Computed values

formula; symmetry; functional; result
Cs2CaSn2S4; C2/m; r2SCAN+rVV10 shifted to the HSE06 gap; "n (λ = 589 nm, E at 31° to a) 2.53; refractive index at 589 nm at 56° to the c axis 2.72; refractive index along the b axis at 589 nm 2.73"
PbHfF6; Cmme; r2SCAN shifted to the HSE06 gap + spin-orbit coupling; "refractive index n along [100] at λ = 589 nm 1.71; refractive index along the b axis at 589 nm 1.72; index of refraction for c-polarized light (589 nm) 1.71"
Tl5AtF8; I-4; r2SCAN shifted to the HSE06 gap + spin-orbit coupling; "refractive index at 589 nm (E ⊥ c) 2.03; index of refraction for c-polarized light (589 nm) 1.95"
Ba3Ga2As4; C2/c; r2SCAN+rVV10 shifted to the HSE06 gap; "n (λ = 589 nm, E at 43° to a) 3.84; refractive index at 589 nm at 39° to the c axis 4.01; refractive index along the b axis at 589 nm 4.21"
LiBi3S5; C2/m; r2SCAN shifted to the HSE06 gap + spin-orbit coupling; "refractive index n for 589 nm light polarised normal to (001) 3.96; refractive index n along [100] at λ = 589 nm 4.41; refractive index along the b axis at 589 nm 4.87"
WTeSe; P-6m2; r2SCAN shifted to the HSE06 gap + spin-orbit coupling; "refractive index at 589 nm (E ⊥ c) 4.54; index of refraction for c-polarized light (589 nm) 3.62"
C6H4CuN2O10; C2/c; r2SCAN+rVV10 shifted to the HSE06 gap; "refractive index along the b axis at 589 nm 1.67; refractive index at 589 nm at 17° to the c axis 1.86; n (λ = 589 nm, E at 46° to a) 2.25"
Pb4HgBr8; C2/m; r2SCAN+rVV10 shifted to the HSE06 gap; "refractive index at 589 nm at 66° to the c axis 2.29; refractive index along the b axis at 589 nm 2.33; n (λ = 589 nm, E at 16° to a) 2.35"
C14H12Cl2N2O2Os; C2/c; r2SCAN+rVV10 shifted to the HSE06 gap; "refractive index at 589 nm at 22° to the c axis 1.69; refractive index along the b axis at 589 nm 2.01; n (λ = 589 nm, E at 33° to a) 2.12"
ordered Ba0.5Ca0.5RuO4; R-3; r2SCAN shifted to the HSE06 gap; "refractive index at 589 nm (E ⊥ c) 2.21; index of refraction for c-polarized light (589 nm) 2.20"
NaZn4As3; R-3m; r2SCAN shifted to the HSE06 gap; "refractive index at 589 nm (E ⊥ c) 4.44; index of refraction for c-polarized light (589 nm) 3.97"
Na2ZrS3; C2/m; r2SCAN shifted to the HSE06 gap; "refractive index n for 589 nm light polarised normal to (001) 2.46; refractive index along the b axis at 589 nm 2.64; refractive index n along [100] at λ = 589 nm 2.67"